DFT results

crystal; symmetry; case; method; remark; effective mass of electrons [m0]; experimental value
trigonal ZnPbSSe; No. 156; -; PBE+U; -; 0.47; -
alpha-germanium(IV) nitride; -; +2% uniaxial deformation along [0001]; PBE; -; 0.23; -
tetragonal HfZr3O8; No. 123; under an applied pressure of 3 GPa; LDA; -; 0.76; -
monoclinic GeSiO4; No. 4; biaxially strained by +1.5% in the (001) plane, cell otherwise fixed; PBEsol; -; 0.58; -
beta-silicon nitride; -; biaxially strained by +2% in the (10-10) plane, cell otherwise fixed; PBE; -; 0.49; Si3N4 (amorphous): electron mass 0.5 m_e (film, approximate value)
monoclinic TaLi5O5; No. 12; +1.6% uniaxial deformation along [100]; PBEsol; doubtful; 0.96; -
YAP (yttrium orthoaluminate); -; +2% uniaxial deformation along [001]; PBEsol; doubtful; 1.39; -
monoclinic KH2PO3S; No. 8; -0.5% equibiaxial strain in (010); LDA; -; 0.44; -
hexagonal Ge3Si3N8; No. 174; -; PBE+D3(BJ); -; 0.41; -
orthorhombic bismuth fluoride; No. 62; -; PBEsol; -; 1.18; -
tetragonal Hf2Sr3O7; No. 139; same cell size and shape as Sr3Ti2O7; r²SCAN+SOC; -; 0.47; -
cubic AgLi7O4; No. 215; -; PBE; -; 0.54; -